[RPA@r2SCAN] AgZnPS2O2 [C2] (remark: doubtful: it includes the strain energy of another functional's geometry): ΔH_mix relative to AgZnPO4 (I-4) and AgZnPS4 (I-4) = 17.05 meV/atom